Simulation summary

Crystal & Space group & Functional & Result \\
\hline
Np$_3$MnK$_4$O$_{12}$ & Im$\bar{3}$m, No. 229 & r²SCAN+U & NN Np–O separation 1.96 Å; NN Mn–O separation 2.25 Å; NN K–O separation 2.98 Å \\
YO$_2$H$_2$Br & P2$_1$/m, No. 11 & r²SCAN+rVV10 & NN O–H separation 0.97 Å; NN Y–O separation 2.32 Å; NN H–Br separation 2.59 Å \\
Zn$_3$BaP$_3$ & Pm$\bar{3}$n, No. 223 & r2SCAN & NN Zn–P separation 2.37 Å; NN Ba–Zn separation 3.74 Å \\
Pd5TlP & P4/mmm & r2SCAN & NN Pd–P separation 2.42 Å; NN Pd–Tl separation 2.80 Å \\
Zn$_2$Au$_2$Mn & C2/m, No. 12 & r2SCAN & distance between nearest zinc atoms 2.65 Å; NN Au–Zn separation 2.68 Å; NN Mn–Au separation 2.74 Å \\
Pt$_9$PdHf$_2$ & P4/mmm, No. 123 & r2SCAN & NN Hf–Pt separation 2.76 Å; distance between nearest platinum atoms 2.81 Å; NN Pd–Pt separation 2.82 Å \\
Zn$_6$Cu$_3$Sc & P2$_1$/c, No. 14 & r2SCAN & NN Cu–Zn separation 2.41 Å; NN Sc–Cu separation 2.72 Å \\
AuRh$_2$CoLa$_8$ & P2/m, No. 10 & r2SCAN & NN La–Co separation 2.68 Å; NN La–Rh separation 2.83 Å; NN La–Au separation 3.03 Å \\
CuPdSrSi$_2$ & I$\bar{4}$m2, No. 119 & r2SCAN & NN Cu–Si separation 2.46 Å; NN Pd–Si separation 2.46 Å; NN Sr–Si separation 3.25 Å \\
ordered AgGa$_{0.25}$Al$_{0.75}$ & C2/m, No. 12 & r2SCAN & NN Ag–Ga separation 2.76 Å; NN Ag–Al separation 2.78 Å \\
Sn$_3$RhCa$_3$ & C2/m, No. 12 & r2SCAN & NN Rh–Sn separation 2.64 Å; distance between nearest tin atoms 2.89 Å; NN Ca–Sn separation 3.20 Å; NN Ca–Rh separation 3.22 Å \\
SnAu$_8$Cu$_2$ & Cmmm, No. 65 & r2SCAN & distance between nearest copper atoms 2.47 Å; NN Cu–Au separation 2.56 Å; distance between nearest gold atoms 2.74 Å; NN Au–Sn separation 2.77 Å \\
EuFe2(SeO3)4 & P2/m & r²SCAN+U & NN Se–O separation 1.68 Å; NN Fe–O separation 1.97 Å; NN Eu–O separation 2.50 Å \\
nickel tantalate (NiTa$_2$O$_6$) & Pbcn, No. 60 & r²SCAN+U & NN Ta–O separation 1.82 Å; NN Ni–O separation 2.05 Å \\
SnRb$_2$Te$_2$ & Cmc2$_1$, No. 36 & r²SCAN+rVV10 & NN Sn–Te separation 2.81 Å; NN Rb–Te separation 3.60 Å \\
Ca$_2$SrGe$_4$ & Immm, No. 71 & r2SCAN & distance between nearest germanium atoms 2.54 Å; NN Ca–Ge separation 3.05 Å; NN Sr–Ge separation 3.35 Å \\